Simulation summary

cubic Sn<sub>7</sub>NbIr<sub>4</sub> in Fd-3m, distant dopant pair | optPBE-vdW (remark: doubtful) | DOS within ~0.4 eV of E<sub>F</sub> 0.452 states/eV per atom
monoclinic Nb<sub>2</sub>HfSnS<sub>8</sub> in P2/m, neutral Sn-on-S antisite (next to 1 Nb and 2 Sn), 24-atom supercell | r2SCAN+D3(BJ) | DOS within ~0.4 eV of E<sub>F</sub> 0.336 states/eV per atom
Ni2InTe in Pbcm | GGA-PBEsol | DOS within ~0.4 eV of E<sub>F</sub> 0.587 states/eV per atom | shear modulus (VRH average) 46.73 GPa | Young's modulus (Voigt–Reuss–Hill average) 123.7 GPa | ν (Hill average) 0.324 | longitudinal sound speed in the polycrystalline material 4.524 km s⁻¹ | shear sound speed (polycrystalline) 2.309 km s⁻¹
triclinic PtBa<sub>6</sub>As<sub>2</sub> in P-1, substitutional Pd on the Pt site, 1-in-4 replacement | r²SCAN | DOS within ~0.4 eV of E<sub>F</sub> 0.645 states/eV per atom
orthorhombic ordered Ta<sub>1.5</sub>Nb<sub>0.5</sub>Ru in Amm2 | GGA-PBEsol (remark: doubtful: the average over energy may be far from the value at the Fermi level itself, and can even change the other way) | DOS within ~0.4 eV of E<sub>F</sub> 0.815 states/eV per atom
tetragonal Co<sub>4</sub>Ca<sub>2</sub>Ge<sub>3</sub>P in P4mm, neutral vacant Co site (next to 4 Ge), 40-atom supercell | GAM | DOS within ~0.4 eV of E<sub>F</sub> 0.632 states/eV per atom | DOS spin polarization near E<sub>F</sub> 7.06 % | net spin magnetic moment per cell 3.884 μ_B | maximum atom-resolved spin moment 0.584 μ_B
trigonal Y<sub>3</sub>As<sub>2</sub>Bi in P-3m1, neutral Bi-on-As antisite, 24-atom supercell | HSEsol | DOS within ~0.4 eV of E<sub>F</sub> 0.134 states/eV per atom
VPt14Ni in P4/mmm | GGA-PBEsol | DOS within ~0.4 eV of E<sub>F</sub> 1.296 states/eV per atom | DOS spin polarization near E<sub>F</sub> -5.55 % | maximum atom-resolved spin moment 0.587 μ_B
ScRuGa5 in P4/mmm | v2-sregTM | DOS within ~0.4 eV of E<sub>F</sub> 0.372 states/eV per atom
Au5Sn in R32, Pt substituting for Sn, 12.5% Pt | GGA-PBEsol (remark: doubtful) | DOS within ~0.4 eV of E<sub>F</sub> 0.321 states/eV per atom
monoclinic PtRu in C2/m, substitutional Zn on the Pt site, 1-in-18 replacement | GGA-PBEsol | DOS within ~0.4 eV of E<sub>F</sub> 0.974 states/eV per atom
tetragonal Ta<sub>2</sub>Si in I4/mcm, substitutional Pb on the Si site, 1-in-8 replacement | BEEF-vdW | DOS within ~0.4 eV of E<sub>F</sub> 0.608 states/eV per atom
monoclinic BiLa<sub>4</sub>As<sub>2</sub>Se in P2/m, substitutional Mn on the Bi site, 1-in-4 replacement | r²SCAN | DOS within ~0.4 eV of E<sub>F</sub> 0.398 states/eV per atom | DOS spin polarization near E<sub>F</sub> -3.26 % | net spin magnetic moment per cell 4.955 μ_B | maximum atom-resolved spin moment 4.592 μ_B
CaAu4Al8Si in P4mm, neutral Au vacancy (site 3 of 4), 28-atom cell | r²SCAN | DOS within ~0.4 eV of E<sub>F</sub> 0.272 states/eV per atom
MgNiP in P63/mmc, Se substituting for P, 1 in 8 | r²SCAN | DOS within ~0.4 eV of E<sub>F</sub> 0.434 states/eV per atom
hexagonal Mo<sub>2</sub>WZrS<sub>8</sub> in P-6m2, substitutional Se on the S site (site 1 of 4), 1-in-24 replacement | rVV10 (remark: doubtful: the cells may differ in a second way, such as a distortion that only some of them made, so their differences needn't come from the stated change) | DOS within ~0.4 eV of E<sub>F</sub> 0.138 states/eV per atom
orthorhombic Si<sub>2</sub>CGe in Pmc2<sub>1</sub>, neutral vacant Si site (site 3 of 4), 32-atom supercell | r²SCAN | DOS within ~0.4 eV of E<sub>F</sub> 0.115 states/eV per atom
monoclinic InZnSr<sub>6</sub> in C2/m, substitutional Y on the Sr site (12-fold site), 1-in-24 replacement | HSE | DOS within ~0.4 eV of E<sub>F</sub> 0.770 states/eV per atom
tetragonal GaPdY<sub>2</sub> in P4/mmm, substitutional Ge on the Ga site, 1-in-8 replacement | r²SCAN | DOS within ~0.4 eV of E<sub>F</sub> 0.528 states/eV per atom
monoclinic MoWV<sub>2</sub>Si<sub>8</sub> in P2/m | HLE17 | DOS within ~0.4 eV of E<sub>F</sub> 0.358 states/eV per atom
orthorhombic GaSr<sub>4</sub>Si<sub>3</sub> in Pmm2, substitutional As on the Si site (site 1 of 3), 1-in-12 replacement | HSE | DOS within ~0.4 eV of E<sub>F</sub> 0.293 states/eV per atom
YPtAg in P21/m | BEEF-vdW | DOS within ~0.4 eV of E<sub>F</sub> 0.471 states/eV per atom
trigonal Mo<sub>2</sub>Ti<sub>3</sub>Si<sub>3</sub>C<sub>8</sub> in P3m1 | HSE | DOS within ~0.4 eV of E<sub>F</sub> 0.238 states/eV per atom
CaC6 in R-3m | MS-B86bl | DOS within ~0.4 eV of E<sub>F</sub> 0.189 states/eV per atom